| compound | case | method | remark | stable charge across the gap of amorphous InGaZnO4 [e] |
|---|---|---|---|---|
| C on O's site with added H near the interface of amorphous HfO2 on amorphous InGaZnO4 | 6.1 Å into the amorphous InGaZnO4 from interface 1 | HSE06 | one site in one model; shallow levels aren't counted; the passivant doesn't stay bonded at the defect; includes a wider rearrangement of the stack; its depth differs with its charge | 7 |
| C_O with added F near the a-SiO2/a-InGaZnO4 interface | distance from interface 1 into the amorphous InGaZnO4: 5.4 Å | r2SCAN | one site in one model; shallow levels aren't counted; includes a wider rearrangement of the stack | 5 |